r2SCAN+rVV10 predicts that Np-237 Mossbauer data on Cs3Np3SnS8 (space group No. 166) has an isomer shift at Np nuclei (NpAl2 standard) of 12 mm/s.

r2SCAN meta-GGA predicts that Np-237 Mossbauer data on K2NpPuN4 (space group No. 10) has an isomer shift at Np nuclei (NpAl2 standard) of -41 mm/s.

r2SCAN+rVV10 predicts that Np-237 Mossbauer data on K3TlNp2Te6 (space group No. 12) has an isomer shift at Np nuclei (NpAl2 standard) of 10 mm/s.

r2SCAN+rVV10 gives Np-237 Mossbauer data on Na4Ac3NpS8 (space group No. 166) an isomer shift at Np nuclei (NpAl2 standard) of 24 mm/s.